SrIn2P2 (space group No. 194)
functional: r2SCAN+rVV10
percent change of axes for 1 percent of volume (a): 0.33
percent change of axes for 1 percent of volume (c): 0.33

LiYP4O12 (space group C2/c)
functional: r²SCAN
percent change of axes for 1 percent of volume (a): 0.26
percent change of axes for 1 percent of volume (b): 0.32
percent change of axes for 1 percent of volume (c): 0.47

DyCu4Al8 (space group No. 139)
functional: r²SCAN
percent change of axes for 1 percent of volume (a): 0.33
percent change of axes for 1 percent of volume (c): 0.34

La3AlVS7 (space group No. 173)
functional: r²SCAN
percent change of axes for 1 percent of volume (a): 0.22
percent change of axes for 1 percent of volume (c): 0.56

Mg2Al2Te2S3 (space group No. 164)
functional: r2SCAN+rVV10
percent change of axes for 1 percent of volume (a): 0.22
percent change of axes for 1 percent of volume (c): 0.56

HfTi2N (space group No. 65)
functional: r²SCAN
percent change of axes for 1 percent of volume (a): 0.32
percent change of axes for 1 percent of volume (b): 0.37
percent change of axes for 1 percent of volume (c): 0.31

Hf3Cu4Si4 (space group No. 71)
functional: r²SCAN
percent change of axes for 1 percent of volume (a): 0.30
percent change of axes for 1 percent of volume (b): 0.38
percent change of axes for 1 percent of volume (c): 0.32

Mn2GaAl (space group No. 47)
functional: r²SCAN
percent change of axes for 1 percent of volume (a): 0.27
percent change of axes for 1 percent of volume (b): 0.46
percent change of axes for 1 percent of volume (c): 0.27

Mn5Si3-type Y5Si3
functional: r²SCAN
percent change of axes for 1 percent of volume (a): 0.27
percent change of axes for 1 percent of volume (c): 0.46

Pt3Si (space group C2/m)
functional: r²SCAN
percent change of axes for 1 percent of volume (a): 0.17
percent change of axes for 1 percent of volume (b): 0.40
percent change of axes for 1 percent of volume (c): 0.28

Ti4NbC4 (space group No. 87)
functional: r²SCAN
percent change of axes for 1 percent of volume (a): 0.34
percent change of axes for 1 percent of volume (c): 0.31

breyite (CaSiO3) (space group No. 2)
functional: r²SCAN
percent change of axes for 1 percent of volume (a): 0.38
percent change of axes for 1 percent of volume (b): 0.36
percent change of axes for 1 percent of volume (c): 0.38